r2SCAN predicts that orthorhombic MgAg₂I₄ (#65) has a V/N of 32.3 Å^3/atom.
PBEsol gives hexagonal InFe₃ (#194) (spins 120° order) a magnetic moment per atom of 0.00 μB/atom.